## ordered Ta$_{0.5}$Nb$_{0.5}$OBr$_2$I in Cm, no. 8, +1.6% axial strain in the [001] direction
rVV10 results
remark: without LO-TO splitting
highest optical phonon frequency at Γ: 426 cm-1

## CaPd$_3$ZnAl in P2/m, no. 10
PET-OMat-S (machine-learned potential) results
remark: without LO-TO splitting
highest optical phonon frequency at Γ: 313 cm-1

## B2 PdIn
DFT-r2SCAN results
remark: without LO-TO splitting
highest optical phonon frequency at Γ: 140 cm-1

## Rb$_3$YBr$_6$ in R$\bar{3}$, no. 148
SevenNet-0 (machine-learned potential) results
remark: without LO-TO splitting
highest optical phonon frequency at Γ: 170 cm-1